DFT results

CaPdIn5 in P4/mmm, neutral In vacancy by r2SCAN meta-GGA → vacancy-induced change in total magnetic moment 0.00 μ_B
SbSc6Se5 in C2/m by r2SCAN meta-GGA → shear modulus 45 GPa, Young's modulus 114 GPa
Ca9Ge5 in P6_3/m by HSE06 hybrid DFT → calculated bandgap energy 0.55 eV
Ca2Sn2As3P in C2 by DD-RSH-CAM with spin-orbit coupling → calculated bandgap energy 1.53 eV
O8Rb3ScV2 in P-3m1, (0001) surface plane by r2SCAN meta-GGA → surface energy per unit area 0.34 J m-2
Sc3AlSi2 in Cmcm by r2SCAN meta-GGA → weighted surface energy of the Wulff shape 1.307 J m-2, particle flatness (Wulff model) 1.12, elongation of the Wulff shape 1.1, sphericity of the Wulff shape 0.89, formation energy at a particle size of 5 nm -0.524 eV/atom
AlHf3N2 in P6_3/mmc, neutral missing nitrogen atom by r2SCAN meta-GGA → vacancy-induced change in total magnetic moment 0.00 μ_B
O6PdPt2Zn in Cmmm, (110) surface plane by r2SCAN meta-GGA (remark: may be polar) → surface energy per unit area 1.77 J m-2
alpha-quartz silicon(IV) oxide, neutral missing oxygen atom by r2SCAN+U → vacancy-induced change in total magnetic moment 0.00 μ_B
α-mercury(II) sulfide, hydrogen interstitial by the study of a defect in DD-RSH-CAM (with r2SCAN+rVV10's lattice and size correction) → donor level below the CBM (DD-RSH-CAM) 0.13 eV, defect acceptor level above the VBM (DD-RSH-CAM) 2.23 eV, DD-RSH-CAM energy separation between the deepest defect level and the nearer of the VBM and CBM 0.13 eV, E_f(H_i⁺) at the VBM (DD-RSH-CAM, relative to H2 gas) -0.31 eV
B19 NbPt by r2SCAN meta-GGA → volume per atom 16.3 Å³ per atom
Li2Pb5Cl12 in C2/m by r2SCAN+rVV10 → D_calc 4.78 g/cc, energy above the lowest-energy combination of other phases 50 meV/atom, atomisation energy per atom 3.37 eV/atom